Computed values

* Fe4Co3Ni (Cmmm): GGA-PBE net magnetization 2.07 μB/atom
* tetragonal TiFePt$_{3}$Ni$_{3}$ (P$\bar{4}$m2), lattice parameters set to CoFePt$_{3}$Ni$_{3}$ values: GGA-PBE net magnetization 0.66 μB/atom
* rhombohedral Mn$_{2}$NiAuSb$_{2}$ (R3m), -1% isotropic strain within the (0001) plane: GGA-PBE net magnetization 1.49 μB/atom
* tetragonal CrAsO$_{4}$ (I$\bar{4}$), lattice parameters set to AlAsO$_{4}$ values: r²SCAN net magnetization 0.50 μB/atom
* rutile VO2 (P42/mnm), -1.2% uniaxial strain along [001]: LDA net magnetization 0.29 μB/atom
* ZnMnF5 (C2/c): PBE+U net magnetization 0.00 μB/atom
* orthorhombic Fe$_{2}$GaO$_{4}$ (Imma), (001) plane strained biaxially by +2.4%, remaining dimensions unchanged: GGA-PBE net magnetization 0.05 μB/atom; vs measured: unstrained Fe2GaO4 (spinel, Fd-3m): saturation moment per atom = 0.667 μB (slowly cooled)
* cubic Fe$_{3}$AlB (Pm$\bar{3}$m), lattice parameters set to Fe$_{3}$AlC values: LDA net magnetization 0.81 μB/atom
* hexagonal Co$_{2}$RhNiP$_{2}$ (P$\bar{6}$2m), external pressure of 5 GPa: r²SCAN net magnetization 0.22 μB/atom
* bcc Co: GGA-PBEsol net magnetization 1.74 μB/atom; vs measured: saturation moment per atom = 1.41 μB (bcc)
* monoclinic Ti$_{2}$Cl$_{3}$I$_{3}$ (Pm), +2.25% [010] uniaxial strain: r2SCAN+rVV10 net magnetization 0.01 μB/atom
* rhombohedral CuSnO$_{3}$ (R32): r2SCAN+rVV10 net magnetization 0.20 μB/atom